Computed values

LDA on r2SCAN+rVV10 geometries gives tetragonal-phase (P4mm) BaTiO3(001) with LaO-terminated LaNiO3(001) top and bottom contacts shorted together (TiO2-terminated film of 17 cation planes, cubic perovskite LaNiO3 electrodes coherently strained to the film, sharp interfaces, monodomain) (remark: not checked against measurements; carriers spilled into the film in r2SCAN+rVV10, so barriers and fields reflect a pinned band edge, not the interface) an out-of-plane electric field in the film (negative if it opposes the polarization) of -2.7 MV/cm. HISS gives interstitial hydrogen in amorphous indium gallium zinc oxide (In:Ga:Zn = 4:1:1) (remark: a learned potential made the glass; not checked against measurements; some of its traps are shallow in r2SCAN, and may ionise in a larger cell) a standard deviation over sites of the energy as a hydroxyl beside two trapped electrons less that as a hydride (charge -1) of 0.53 eV. HSE06 ΔSCF on r2SCAN+rVV10 geometries predicts that a C atom (in a molecule with no bond to the surface; bonded to H and 2 O) of intact adsorbed HCOOH on hydroxylated α-Al2O3(0001) termination with 15.3 μ-OH/nm² (0.73 nm⁻² coverage) (remark: less sure, as electrons probably drifted into a level that the hole pulls down) has a core-level C 1s binding energy (from the vacuum level of the adsorbate-free surface, calibrated to one measured line) of 293.84 eV. B3LYP-D4/C-PCM predicts that the first transition state in the aqueous cleavage of the Si-O bond of Si(OSiH3)2(CH3)-OSiH3 (a cluster model of a low-k organosilicate) by NH2OH (by its O) (3 further explicit waters, etchant at 1 mol/L, associative path; at this point: Si-O forms) has a Si-O distance (bond to the leaving group) of 1.691 Å, a magnitude of the imaginary frequency of 98 cm-1, a Si-O distance (forming bond) of 2.357 Å and an angle between the forming bond and the bond to the leaving group of 176 degrees. HSE06 predicts that polar orthorhombic (Pca21) ZrO2 with Ge on 6.25% of the cation sites and uncompensated vacancies on 3.12% of the O sites (stress-free, one quasi-random Zr30Ge2O62 cell, single domain, axis 1 the long one and 3 along the polarization as counted from fluorite) (remark: not checked against measurements; functionals disagree widely) has a piezoelectric constant d33 of -1.8 pm/V and a piezoelectric constant d33,f of a clamped film (along c) of -3.93 pm/V. RPBE//rev-vdW-DF2 predicts that the surface reaction SiClF_ads → SiCl_ads + F_ads on CoSi(100), Co/Si termination has an activation barrier from the adsorbed reactant of 0.60 eV. r²SCAN predicts that an O atom (bonded to 3 In and 1 Ga; 2.38 Å from the defect) at interstitial H (charge -1; as H on metal; nearest metals In at 1.7 Å, In at 2.4 Å, In at 3.1 Å, Zn at 3.3 Å and Zn at 3.6 Å) in amorphous In-Ga-Zn-O (In:Ga:Zn = 4:2:3) (remark: such values missed their lab check; a learned potential made the glass; usually not the lowest form at this charge) has a quadrupole coupling C_Q of ¹⁷O of -3.14 MHz and a field-gradient asymmetry η of 0.77. ωB97M-V//ωB97X-D3(BJ) gives gaseous CH3CHNHC(CH3)NCH(CH3)2 (remark: not checked against measurements) an adiabatic electron affinity of 0.21 eV. HSE06 (partly with r2SCAN force constants) + T-matrix and Boltzmann transport predicts that a Sb_B center in cubic boron monoarsenide (1 × 10²⁰ cm⁻³ defects in the +1 charge state, 1 unpaired electron each, excluding scattering by free carriers) (remark: the same calculation in r2SCAN missed its lab check on dopants that give free carriers; leaves out scattering by the defect's spin or reorientation; from a small supercell, whose images affect the defect strongly) has a mean phonon-defect scattering rate from the force-constant change alone (1.5 THz) of 2.8 ns⁻¹, a mean phonon-defect scattering rate from the force-constant change alone (2 THz) of 42 ns⁻¹, a mean phonon-defect scattering rate from the force-constant change alone (3 THz) of 140 ns⁻¹, a mean phonon-defect scattering rate from the force-constant change alone (4 THz) of 60 ns⁻¹, a mean phonon-defect scattering rate from the force-constant change alone (6 THz) of 65 ns⁻¹ and a mean phonon-defect scattering rate from the force-constant change alone (8 THz) of 48 ns⁻¹. RPBE//rev-vdW-DF2 gives the surface reaction CHNH_ads → CNH_ads + H_ads on Al3Sc(111), Al/Sc termination (remark: not checked against measurements) a reaction energy (each species adsorbed separately) of 0.83 eV. ωB97M-V/SMD//B3LYP-D4 gives the aqueous cleavage of the B-O bond of B(OH)F-OSi(OH)3 (a cluster model of borosilicate glass) by H3PO4 (3 further explicit waters, etchant at 1 mol/L, associative path) (remark: this method missed its lab check; the change with temperature is unreliable) a Gibbs energy barrier at 80 °C (largest rise from the reactants or any minimum reached first) of 55.4 kJ/mol, a log10 of the Eyring rate per bond in s⁻¹ (80 °C, 1 mol/L of etchant) of 4.7, a Gibbs energy barrier at 160 °C (largest rise from the reactants or any minimum reached first) of 74.4 kJ/mol and a log10 of the Eyring rate per bond in s⁻¹ (160 °C, 1 mol/L of etchant) of 4.0. vdW-DF2 gives AlEt3 adsorbed on Mo(110), with half a layer of O in threefold hollows (2×1) (coverage 0.89 per nm², reacted: split into AlC4H10 (on O) and C2H5 (on Mo), 1 Al-C bond opened) (remark: not checked against measurements; counts from the monomer, though the vapour can be largely dimers; other products may be lower) a reactive adsorption energy from the gas (negative if exothermic) of -2.00 eV. PBEsol predicts that Al,Ta co-doped antipolar orthorhombic Pbca Hf0.5Zr0.5O2 with 6.25% Al and 6.25% Ta on the cation sites (zero pressure, one Hf14Zr14Al2Ta2O64 SQS) (remark: not checked against measurements) has a shortest edge of the pseudocubic cell of 4.973 Å, a middle edge of the pseudocubic cell of 5.034 Å and a longest edge of the pseudocubic cell of 5.202 Å. rev-vdW-DF2 gives solid V(acac)2O (molecular solid, space group: P-1, formula units per primitive cell: 2) (remark: this method missed its lab check on differences between like compounds; melting and decomposition are ignored; this method overstates metal-organics' vapor pressures, on average over tenfold; this functional's sublimation energies depend on the pseudopotentials) a log10 of the vapor pressure in Pa (25 °C) of -5.8, a log10 of the vapor pressure in Pa (125 °C) of 0.2, a log10 of the vapor pressure in Pa (175 °C) of 2.1, a log10 of the vapor pressure in Pa (225 °C) of 3.7 and a sublimation temperature at a vapor pressure of 1 Torr of 448 K. r2SCAN + Boltzmann transport with a constant mean free path gives orthorhombic LaRh3Si2 (Imma, orthorhombic) (r²SCAN geometry, c < a < b setting) (remark: this method missed its lab check; so anisotropic that a polycrystal's value can lie far from the mean) an apparent carrier density from the size of the mean Hall coefficient at 295 K of 0.298 ×10²² cm⁻³ and a Hall mobility at 295 K per nm of mean free path of 5.29 cm²/(V s). r2SCAN+rVV10 gives ZrCp(NMe2)3 adsorbed on bare InP(110) (coverage 0.68 per nm², intact) a deformation energy of the surface of 0.23 eV, a deformation energy of the adsorbate of 1.05 eV, an interaction energy of the deformed adsorbate and surface of -2.79 eV and a nonlocal dispersion term of the adsorption energy of -0.77 eV. HSE06-D3(BJ)//r2SCAN+rVV10 predicts that the reaction RuO4 → RuO4 (which only trades O with the surface, and is left with no bond to it) on a-WO3 with 4.1 OH/nm² (W native oxide model) (1.46 nm² of surface per supercell) (remark: r2SCAN+rVV10 missed its lab check on barriers; one patch of a glass that a learned potential made; the saddle covers only part of the step; the saddle may be that of another motion) has an activation barrier (from the adsorbed state) of 1.26 eV and a transition-state energy (relative to the separated reactants) of 0.68 eV. PBEsol on r2SCAN geometries gives Mo impurity in hexagonal tantalum disilicide (TaSi2) (P6_222, hexagonal) (element-rich limits at μ_i = μ_i(pure element) or where a vacancy formation energy reaches zero, other compounds neglected) (remark: the same calculation in r2SCAN missed its lab check; this route is in doubt) an equilibrium activation energy of diffusion by Ta vacancies, from its most stable site (Ta-rich) of 8.86 eV and an equilibrium activation energy of diffusion by Ta vacancies, from its most stable site (Si-rich) of 7.11 eV. ωB97M-V/C-PCM//B3LYP-D4 gives the aqueous reaction H3PO4 + H9N3O2Si3 (SMILES O[Si]1(O)N[SiH2]N[SiH2]N1) → Si(OH)2(OP(O)(OH)2)(NHSiH2NHSiH2NH2) (1 M undissociated species in pure water, implicit solvent only) (remark: checked against only a few measurements) a Gibbs energy of reaction at 25 °C of -54.7 kJ/mol. r2SCAN + T-matrix and Boltzmann transport predicts that an Al_Zr center in m-zirconium oxide ([defect] = 1×10²⁰ cm⁻³, q = -1, ignoring scattering from mobile carriers) (remark: this method missed its lab check on dopants that give free carriers; the host's anharmonic force constants fit less well than usual) has a mean phonon-defect scattering rate from the mass change alone (1.5 THz) of 0.23 ns⁻¹, a mean phonon-defect scattering rate from the mass change alone (2 THz) of 0.70 ns⁻¹, a mean phonon-defect scattering rate from the mass change alone (3 THz) of 3.9 ns⁻¹, a mean phonon-defect scattering rate from the mass change alone (4 THz) of 12 ns⁻¹, a mean phonon-defect scattering rate from the mass change alone (6 THz) of 53 ns⁻¹ and a mean phonon-defect scattering rate from the mass change alone (8 THz) of 51 ns⁻¹. HISS predicts that interstitial Zn in diamond cubic Si (Fd-3m) (net spin 1 μB at charge +1 and 0 μB at charge 0) (remark: such values missed their lab check) has a relaxation energy (charge +1, from the geometry of charge 0) of 0.01 eV, a Huang Rhys factor (charge +1, from the geometry of charge 0) of 0.29, an effective phonon energy (charge +1, along the +1/0 configuration coordinate) of 36 meV, a relaxation energy (charge 0, from the geometry of charge +1) of 0.01 eV, a Huang Rhys factor (charge 0, from the geometry of charge +1) of 0.29 and an effective phonon energy (charge 0, along the +1/0 configuration coordinate) of 36 meV. r²SCAN predicts that a Sb_N center in wurtzite aluminium nitride (q = 0) (remark: such values missed their lab check, which had only other elements) has an initial-state Al 2p binding-energy shift from the perfect crystal (mean over 3 atoms 2.4 Å from the defect's centre, the lower in value of 2 sorts there) of -0.23 eV, an initial-state Al 2p binding-energy shift from the perfect crystal (one atom 2.4 Å from the defect's centre, the higher in value of 2 sorts there) of 0.09 eV and an initial-state Al 2p binding-energy shift from the perfect crystal (one atom 3.1 Å from the defect's centre) of 0.43 eV. scalar-relativistic MP2 predicts that an isolated pair of neutral Li and As atoms (lowest electronic state found, relative to the separate atoms) (remark: not checked against measurements) has an interaction energy (0.8 Å apart) of 49.83 eV, an interaction energy (0.9 Å apart) of 32.03 eV, an interaction energy (1 Å apart) of 21.44 eV, an interaction energy (1.1 Å apart) of 14.81 eV, an interaction energy (1.2 Å apart) of 10.45 eV and an interaction energy (1.3 Å apart) of 7.463 eV. LDA gives a rutile cell of 8 TiO2 formula units in which 2 La and 1 Mo occupy Ti sites (lowest-energy configuration found, relaxed to zero stress, space group P1, parent rutile axes with a ≤ b) (remark: the same calculation in PBEsol on the r2SCAN+rVV10 structure missed its lab check; the rutile cell is partly reconstructed) an optical permittivity along a of 5.28, an optical permittivity along b of 5.16 and an optical permittivity along c of 5.57.